Calculated properties

According to r2SCAN meta-GGA, Ir$_{2}$Mo (P6/mmm) (in the MoNi$_{2}$ lattice) has an average nearest-neighbor distance of 2.404 angstrom and a mean distance between the iridium site and the 11 closest atoms of 2.551 angstrom.
According to DFT-LDA, Pt$_{3}$S$_{8}$Sn (C2/m) (+2.4% equibiaxial strain in (100)) has a calculated direct band gap of 0.758 eV.